{"compound": "W2Mo2SSe7", "space_group": "Cm, monoclinic", "system": "(100)-plane biaxial strain: +0.75%", "method": "PBE+D3(BJ)", "remark": "doubtful", "conduction-band effective mass [mₑ]": 0.52}
{"compound": "SnGeS2", "space_group": "Pmc21, orthorhombic", "method": "SCAN", "conduction-band effective mass [mₑ]": 0.33}
{"compound": "KLiTa2O6 (potassium lithium tantalum oxide)", "space_group": "R32, rhombohedral", "system": "P = 3 GPa", "method": "HSE06@PBE", "computed energy band gap [eV]": 4.45}
{"compound": "diamond-cubic Ge", "space_group": "Fd-3m, cubic", "method": "hybrid DFT (HSE06)", "computed direct gap E_g,dir [eV]": 0.298}
{"compound": "Au2Ni3In2", "space_group": "Cm", "method": "DFT (LDA)", "volume per atom [Å^3/atom]": 15.6}
{"compound": "NaH (sodium hydride)", "space_group": "Fm-3m, cubic", "method": "GW (G0W0@PBEsol)", "computed energy band gap [eV]": 5.94}
{"compound": "BiVO2Se2", "space_group": "P-6m2, hexagonal", "method": "DFT (LDA)", "spin polarisation of the electronic states near the Fermi level [%]": -18.05, "largest on-site spin moment [Bohr magnetons]": 0.301}
{"compound": "BaSrZrTiO6", "space_group": "Pmmm", "method": "DFT (PBE)", "computed direct gap E_g,dir [eV]": 2.347}